Computed values

At the PBEsol level, a single W adatom on Ru(0001) with Sn in a quarter of its top layer (remark: the added element's arrangement is assumed) shows an adatom–Ru bond length (shortest) at the lowest-barrier diffusion transition state of 2.19 Å, a h_TS of the easiest hop (zero at the clean surface's outermost atom) of 1.18 Å, a Bader charge at the transition state for the most favourable hop of 0.36 e and an absolute value of the Hirshfeld-projected spin moment on the adatom, easiest-hop TS of 0.00 μB.